Formula, System, Method, Remark, Result
"a-InGaZnO₄ (low density, 5.53 g/cc)", "O atom (bonded to 2 In and 2 Zn; 3.04 Å from the defect) at an O vacancy holding two H (charge 0; as two H on metals; the missing O was bonded to 1 In and 2 Ga; nearest metals Ga at 1.6 Å, In at 2.2 Å, Ga at 2.5 Å, Zn at 2.9 Å and Ga at 3.6 Å)", DFT-r2SCAN, not checked against measurements; a learned potential made the glass; with the core hole its sign may differ, "ΔEB(O 1s, initial state) with respect to the pristine-film O average -0.36 eV; O 1s BE shift (initial state only, same atom, defective minus pristine) 0.10 eV"
unsupported puckered GeS monolayer with two adjacent S atoms removed from the same plane, -, DFT-HSE06, a further charge may be stable, stable charge state at midgap Fermi level 0.00 e; maximum stable charge state 1 e; lower limit of the stable charge-state range -1 e
low quartz (SiO₂), "C_Si–Kᵢ center, charge +1, C1 symmetry, local vibrational mode: the 2nd highest of 4, in a phonon gap", DFT-r2SCAN, may depend on the cell's size and k-points, KE(defect C)/KE(mode) 0.55; kinetic energy distribution (KED) fraction for one oxygen atom in the vicinity of the defect 0.07; fraction of the mode's kinetic energy on an O atom 1.43 Å from the defect's C (larger fraction of 2 such atoms) 0.06; KE(O)/KE(mode) for O at 1.43 Å from defect C (lower ratio of 2 such atoms) 0.04; fraction of the mode's kinetic energy on an O atom 1.36 Å from the defect's C (larger fraction of 2 such atoms) 0.04; kinetic energy distribution (KED) fraction for one silicon atom in the vicinity of the defect 0.02
Pca2_1 HfO₂:Y with 6.25% Y on the cation sublattice and 1.56% compensating plus 1.56% uncompensated V_O on the O sublattice, "stress-free, Hf₃₀Y₂O₆₂ SQS supercell, one configuration", r²SCAN+rVV10, -, volume/cation 33.38 Å³; ⟨δ_polar⟩ of the anions from fluorite sites 0.276 Å
the gas-phase reaction Pt(CH3)2(CO)2 → Pt(CH3)(CO)2 + CH3, -, a collision-limit estimate on CCSD(T)//PBE0-D3(BJ) with Lindemann falloff, not checked against measurements, upper-limit log10 k (k in s⁻¹) at 300 °C with 100 Pa of N₂ as bath gas -6.9
gaseous MoCpF, name: (cyclopentadienyl)fluoromolybdenum, ωB97M-V//ωB97X-D3(BJ), -, lowest-energy spin multiplicity 3
gas-phase dissociation BiMe⁺ → Bi + CH3⁺, -, ωB97M-V//ωB97X-D3(BJ), "not checked against measurements; may be wrong, to judge by measurements", fragmentation energy at 0 K 4.16 eV
gallium nitride GaN, "Fe_Ga–Si_Ga center, charge +1, C1 symmetry, local vibrational mode: the 3rd highest of 7", HSE06 at r²SCAN's lattice, may lie within the host's longitudinal optical band, harmonic frequency 778 1/cm